When Fe2 Mn2 Ni3 Pt1 (Amm2, No. 38) is calculated with WC (remark: doubtful: it includes the strain energy of another functional's geometry), the E_form is -0.05 eV atom⁻¹.